1. bare p(2×2) buckled-dimer (100) surface of silicon modified by adding 6.8 HBr per square nanometer, recoil ejection of H from the surface, outward normal impulse on the hydrogen atom, bound to 1 surface silicon atom and recessed 1.61 Å from the highest atom, recoil energy 4.032 eV, one trajectory in a 1.18 nm² cell at 0 K: r²SCAN molecular dynamics magnetic moment within the H's atomic spheres (at 1.96 fs) 0.00 μB, magnetic moment within the H's atomic spheres (at 4.07 fs) 0.00 μB, magnetic moment within the H's atomic spheres (at 6.18 fs) 0.00 μB, magnetic moment within the H's atomic spheres (at 9.93 fs) 0.30 μB, magnetic moment within the H's atomic spheres (at 16.17 fs) 0.35 μB, magnetic moment within the H's atomic spheres (at 24.35 fs) 0.37 μB